Calculated properties

Q: What does HSEsol give for Ba4BiOP (I4mm, no. 107)?
A: The Debye temperature from elastic constants is 191.7 K.

Task: estimate the HISS result for Na2BaSrSb2 (P-4m2).
Answer: atomic volume 39 Å^3/atom

Q: What does rVV10 give for Br4ClIY2 (Cm, no. 8) (remark: without LO-TO splitting)?
A: The maximum zone-center phonon frequency (no LO-TO splitting) is 242 1/cm.

Task: estimate the r2SCAN meta-GGA result for YSeF (P-6m2) (remark: without LO-TO splitting).
Answer: maximum zone-center phonon frequency (no LO-TO splitting) 338 1/cm